MACE-MPA-0 (machine-learned potential) predicts that a neutral native tin interstitial (Sn$_\text{i}$) in Sr$_2$Pt$_4$Ga$_3$Sn (space group P-4m2, No. 115) (30-atom supercell, referenced to the pure elements) (remark: doubtful: a label or description may not fit the structure that was computed) has a formation energy E$_f$ of 1.40 eV.